Simulation summary

[r²SCAN] KPO2NH [R-3]: E(VB) − E(VB−1) = 0.00 eV
[r²SCAN+rVV10] SnPuHgCl6 [P312]: effective hole mass parallel to the ab plane = 2.4 m₀, hole effective mass along the c axis = 2.1 m₀